First-principles data

We ran HSE06 on r2SCAN geometries on an O atom (of a hydroxyl; neighbours In at 2.14 Å (which has 6 O), In at 2.31 Å (6 O); H at 0.968 Å; 0.97 Å from the defect) at interstitial H (charge -1; as a hydroxyl; nearest metals In at 2.6 Å, Ga at 2.8 Å, Ga at 2.8 Å, In at 2.9 Å and Ga at 3.0 Å) in amorphous In-Ga oxide (In:Ga = 3:1) (remark: such values missed their lab check; a learned potential made the glass; it may ionize in a larger cell; metals trap two of the electrons, and in HSE06 such forms are almost never as stable as charge +1) and found that its quadrupole coupling C_Q of ¹⁷O is -7.36 MHz and its field-gradient asymmetry η is 0.37.

When the gas-phase dissociative electron attachment e⁻ + WS → W⁻ + S is calculated with CCSD(T)//ωB97X-D3(BJ) (remark: not checked against measurements; some of this molecule's thresholds have a large triples correction; includes a large, rough spin-orbit shift; a ground state's spin is unsure), the thermochemical threshold energy at 0 K is 4.05 eV.

When a surface Al atom (bonded to 6 Ru, and to 2 O of the adsorbate; 0.2 Å above the adsorbate-free surface's top heavy atom) beside reacted O2 (split into 2 × O (on Al and Ru)) on bare RuAl(110) surface (adsorbate coverage of 1.00 per nm²) is calculated with PBEsol ΔSCF on r2SCAN+rVV10 geometries (remark: its lab check passed, but had no case like this; its calibration, in a metal, may not carry over; other products may be lower), the core-level Al 2p3/2 binding energy (from the Fermi level, calibrated to one measured line) is 72.44 eV.

When the gas-phase dissociation W(O)Me2⁺ → W(O)Me⁺ + CH3 is calculated with ωB97M-V//ωB97X-D3(BJ) (remark: not checked against measurements), the dissociation energy at 0 K is 3.48 eV.